{"formula": "Ca2PoI2", "sg": "P-3m1, no. 164", "xc": "r²SCAN+rVV10", "calculated band-gap energy [eV]": 2.60}
{"formula": "K4CeAc3O8", "sg": "R-3m, no. 166", "xc": "hybrid DFT (HSE06)", "calculated band-gap energy [eV]": 2.67}
{"formula": "La3N2Cl3", "sg": "Cmcm, no. 63", "xc": "hybrid DFT (HSE06)", "calculated band-gap energy [eV]": 2.25}
{"formula": "Sc3Se3S", "sg": "I4132", "xc": "hybrid DFT (HSE06)", "calculated band-gap energy [eV]": 0.00}
{"formula": "Ba6Sr3Ir", "sg": "Cmcm, no. 63", "xc": "DFT (r2SCAN)", "calculated band-gap energy [eV]": 0.00}
{"formula": "SrFePu2N4", "sg": "Cmcm, no. 63", "xc": "hybrid DFT (HSE06)", "calculated band-gap energy [eV]": 0.44}
{"formula": "Mg6Pd5Cu", "sg": "Immm, no. 71", "xc": "DFT (r2SCAN)", "calculated band-gap energy [eV]": 0.00}
{"formula": "Na4CdP2", "sg": "R-3m, no. 166", "xc": "hybrid DFT (HSE06)", "calculated band-gap energy [eV]": 1.46}
{"formula": "Cs2BaU2O7", "sg": "I4/mmm, no. 139", "xc": "hybrid DFT (HSE06)", "calculated band-gap energy [eV]": 3.74}
{"formula": "Ba2PbUS6", "sg": "C2/m", "xc": "hybrid DFT (HSE06)", "calculated band-gap energy [eV]": 1.54}
{"formula": "LaTi4N6", "sg": "Cmcm, no. 63", "xc": "hybrid DFT (HSE06)", "calculated band-gap energy [eV]": 0.00}
{"formula": "BaSr2PbO5", "sg": "Immm", "xc": "hybrid DFT (HSE06)", "calculated band-gap energy [eV]": 3.05}